DFT results

TASK predicts that scheelite LuNbO4 (+1% (001) biaxial strain) has a computed bandgap of 4.69 eV. DFT (PBEsol) gives YCuSn (P4/nmm) an elastic stiffness c33 of 143.5 GPa, an elastic stiffness c44 of 31.29 GPa, a Drude plasma energy ħω_p averaged over directions of 3.236 eV, an intraband plasma frequency ωp (E ∥ ab) of 3.523 eV, a Drude plasma energy ħω_p along the c axis of 2.567 eV and a directionally averaged resistivity–mean free path product of 25.63 10⁻¹⁶ Ω m². r2SCAN+D3(BJ) gives PtNiS4 (C2/m, No. 12) an a of 11.50 Å, a unit-cell parameter b of 3.468 Å, a unit-cell edge length c of 5.966 Å, a ρ_calc of 6.210 g/cm^3, an average nearest-neighbour interatomic distance of 2.288 Å and a β (conventional cell) of 120.8 °. AM05 gives Mg3Zn3GeS8 (C2/m) (remark: doubtful: it includes the strain energy of another functional's geometry) an enthalpy of formation of -0.77 eV atom⁻¹.